{"compound": "layered hexagonal (held flat) GaN with In on 8.33% of the cation sites", "system": "clamped to the wurtzite phase's (0001) plane at +3% biaxial strain, one quasi-random Ga44In4N48 cell", "method": "r2SCAN+rVV10", "Ga effective coordination number": 3.3, "d_mean(Ga), bond length [Å]": 1.910, "In effective coordination number": 4.1, "d_mean(In), bond length [Å]": 2.121, "N effective coordination number": 3.2, "d_mean(N), bond length [Å]": 1.919}
{"compound": "Sr-Ge co-doped h-BN-like GaN (16.7% Sr, 16.7% Ge of cation sites), constrained to be planar", "system": "zero stress, one Ga32Sr8Ge8N48 special quasirandom structure (SQS)", "method": "r2SCAN+rVV10", "Ga effective coordination number": 3.5, "d_mean(Ga), bond length [Å]": 1.955, "Sr effective coordination number": 4.6, "d_mean(Sr), bond length [Å]": 2.420, "Ge effective coordination number": 4.0, "d_mean(Ge), bond length [Å]": 1.907}
{"compound": "Zn+Sn co-substituted GaN in the zinc blende structure (cation site fractions: Zn 16.7%, Sn 16.7%)", "system": "zero stress, one Ga32Zn8Sn8N48 special quasirandom structure (SQS)", "method": "r2SCAN+rVV10", "Ga effective coordination number": 4.0, "d_mean(Ga), bond length [Å]": 1.950, "Sn effective coordination number": 4.0, "d_mean(Sn), bond length [Å]": 2.056, "Zn effective coordination number": 4.0, "d_mean(Zn), bond length [Å]": 2.027}
{"compound": "Be+Sn co-substituted GaN in the zinc blende structure (cation site fractions: Be 4.17%, Sn 4.17%)", "system": "zero stress, one Ga44Be2Sn2N48 special quasirandom structure (SQS)", "method": "r2SCAN+rVV10", "Ga effective coordination number": 4.0, "d_mean(Ga), bond length [Å]": 1.944, "Sn effective coordination number": 4.0, "d_mean(Sn), bond length [Å]": 2.045, "Be effective coordination number": 4.0, "d_mean(Be), bond length [Å]": 1.822}